Calculated properties

CsNpTaO6 (No. 74) by r²SCAN => electron DOS mass m_de 3.4 m0, conduction band effective density of states N_c at room temperature 1.6e+20 cm⁻³, energy of the next same-spin conduction band above the lowest conduction band 0.00 eV, density of states effective mass of holes 39 m0, N_v at room temperature 6.1e+21 cm⁻³, ΔE to next VB (same spin) 0.00 eV
LiS2 (No. 14) by r2SCAN shifted to the HSE06 gap => static index of refraction (electronic only) 2.29, high-frequency dielectric constant 5.25, index of refraction at 589 nm 2.43, optical anisotropy Δn in the long-wavelength limit 0.312, 589 nm birefringence 0.373, lowest photon energy with direct absorption coefficient α_dir ≥ 1 μm⁻¹ 2.98 eV
Li5V(PO4)2F2 (P21/c) by r2SCAN+U => E_form -2.75 eV/atom
K2TlAuCl6 (No. 2) by r2SCAN+rVV10 => Au–Cl nearest-neighbor distance 2.33 angstrom, Tl–Cl nearest-neighbor distance 2.55 angstrom, K–Cl nearest-neighbor distance 3.16 angstrom